Calculated properties

At the rev-vdW-DF2 level, V2NbSe4Te2 (No. 187) shows a volume of 23 A^3/atom. At the PBEsol level, MnCdGe2As4 (No. 82) shows a formation energy per atom of 0.0 eV per atom.